First-principles data

The etch reaction NiCl2(s) + 2 Hdmae(g) → Ni(dmae)2(g) + 2 HCl(g) (dmae = 2-dimethylaminoethoxide) of bulk crystalline NiCl2 (R-3m) was studied in ωB97M-V//r²SCAN+rVV10 (remark: only r2SCAN+rVV10 has a lab check's verdict; another spin state is close in energy), where its ΔE_overall per atom removed equals 2.44 eV.
A Zn atom (bonded to 5 O; 3.94 Å from the defect) at an O vacancy holding one H (charge -1; as H on metal; the missing O was bonded to 3 In and 1 Ga; nearest metals In at 2.1 Å, In at 2.3 Å, Ga at 2.4 Å, In at 2.6 Å and Ga at 3.7 Å) in amorphous InGaZnO4 was studied in LAK on r²SCAN geometries (remark: such values missed their lab check; a learned potential made the glass; metals trap two of the electrons, and in HSE06 such forms are almost never as stable as charge +1), where its nuclear quadrupole coupling constant C_Q of ⁶⁷Zn equals 21.2 MHz.
Within r²SCAN+rVV10, the reaction O-H* + GaMe3 → O-GaMe2* + CH4 (GaMe3 = trimethylgallium) on amorphous Al2O3 surface bearing 7.2 OH groups per nm² (in-plane cell area 1.11 nm²) (remark: this method missed its lab check on barriers; includes a surface proton's move; one patch of a glass that a learned potential made; the slab has a lower form) is found to have a barrier height measured from the adsorbed state of 0.45 eV.
A P_Si-Vac_Si pair in β-Si3N4 (global-minimum configuration found for each charge state) was studied in r²SCAN (remark: not checked against measurements), where its ΔV_rel (q = -3, EF = EV) equals 3.4 Å^3, its defect relaxation volume in charge state -3 at EF = E_CBM equals -3.6 Å^3, its sensitivity of the defect formation energy to biaxial tensile strain in the (001) plane, charge state -3, electron chemical potential at the VBM equals -80 meV/%, its strain sensitivity of the defect formation energy under [100] uniaxial tensile stress, signed minimum over orientations (q = -3, Fermi level at VBM) equals -136 meV/% and its upper limit over orientations of the formation energy vs. tensile strain slope, uniaxial stress along [100], charge -3, Fermi energy at the valence band edge equals 97 meV/%.